Computed values

Crystal & Space group & Functional & Result \\
\hline
monoclinic Pt$_{2}$IrTe$_{6}$ & C2/m & r2SCAN+rVV10 & states at Fermi level with spin-orbit coupling 0.26 per eV per atom \\
tetragonal Ni$_{7}$SbP$_{2}$ & I4/mmm & r²SCAN & states at Fermi level with spin-orbit coupling 0.62 per eV per atom \\
tetragonal SrIr$_{4}$SnP$_{2}$ & P4/mmm & r²SCAN & states at Fermi level with spin-orbit coupling 0.33 per eV per atom \\
hexagonal Ti$_{2}$TaGaC$_{2}$ & P6$_{3}$/mmc & r²SCAN & states at Fermi level with spin-orbit coupling 0.33 per eV per atom \\
rhombohedral Zr$_{6}$IrIn & R$\bar{3}$ & r²SCAN & states at Fermi level with spin-orbit coupling 1.03 per eV per atom \\
tetragonal WPt$_{5}$Cu$_{4}$ & P4/mmm & r²SCAN & states at Fermi level with spin-orbit coupling 0.63 per eV per atom; cohesive energy with spin-orbit coupling 5.07 eV/atom \\
monoclinic Sc$_{3}$Pt$_{2}$Si$_{4}$ & C2/m & r²SCAN & states at Fermi level with spin-orbit coupling 0.37 per eV per atom; cohesive energy with spin-orbit coupling 5.56 eV/atom \\
hexagonal Ta$_{7}$Ru$_{6}$B$_{8}$ & P6/m & r²SCAN & states at Fermi level with spin-orbit coupling 0.40 per eV per atom; cohesive energy with spin-orbit coupling 7.31 eV/atom \\
LaTiTaGe2 & I-4m2 & r²SCAN & states at Fermi level with spin-orbit coupling 0.64 per eV per atom \\
rhombohedral SrCaAu$_{4}$Zn$_{2}$ & R$\bar{3}$m & r²SCAN & states at Fermi level with spin-orbit coupling 0.43 per eV per atom \\
tetragonal Ni$_{12}$Sn$_{3}$As & P4/mmm & r²SCAN & states at Fermi level with spin-orbit coupling 0.34 per eV per atom \\
orthorhombic Zr$_{3}$Pt$_{3}$Zn$_{2}$Al & Amm2 & r²SCAN & states at Fermi level with spin-orbit coupling 0.53 per eV per atom; cohesive energy with spin-orbit coupling 5.29 eV/atom \\
La2MgRh3Sn4 & P-4m2 & r²SCAN & states at Fermi level with spin-orbit coupling 0.63 per eV per atom \\
rhombohedral Y$_{2}$SnSe & R$\bar{3}$m & r2SCAN+rVV10 & states at Fermi level with spin-orbit coupling 0.25 per eV per atom \\
tetragonal PaCuPO & P4/nmm & r²SCAN & states at Fermi level with spin-orbit coupling 0.65 per eV per atom \\
cubic MnRuIrGe & F$\bar{4}$3m & r²SCAN & states at Fermi level with spin-orbit coupling 0.35 per eV per atom \\
Ti3SnH2 & Ama2 & r²SCAN & states at Fermi level with spin-orbit coupling 0.58 per eV per atom \\
W2Co3P & P63/mmc & r²SCAN & states at Fermi level with spin-orbit coupling 0.77 per eV per atom; cohesive energy with spin-orbit coupling 5.56 eV/atom \\
Y2RuSn2 & Ibam & r²SCAN & states at Fermi level with spin-orbit coupling 0.47 per eV per atom \\
W2Pd3Pt & Pmm2 & r²SCAN & states at Fermi level with spin-orbit coupling 0.53 per eV per atom \\
tetragonal TiRhIrGa & I$\bar{4}$m2 & r²SCAN & states at Fermi level with spin-orbit coupling 0.26 per eV per atom \\
tetragonal La$_{8}$InBi$_{5}$ & I$\bar{4}$ & r2SCAN+rVV10 & states at Fermi level with spin-orbit coupling 0.74 per eV per atom \\
tetragonal MgGa$_{6}$Sn & P4/mmm & r²SCAN & states at Fermi level with spin-orbit coupling 0.37 per eV per atom \\
tetragonal Ca$_{2}$MnRh$_{4}$Sb$_{3}$ & P$\bar{4}$m2 & r²SCAN & states at Fermi level with spin-orbit coupling 0.50 per eV per atom \\